DFT results

## MnCo2 (I4/mmm)
r²SCAN results
ε<sub>2</sub> at 3 eV excluding the intraband (Drude) term: 18
ε<sub>2</sub> at 5 eV excluding the intraband (Drude) term: 6.8

## MgCoPt2 (P4/mmm)
r²SCAN results
V/N: 14.4 Å3/atom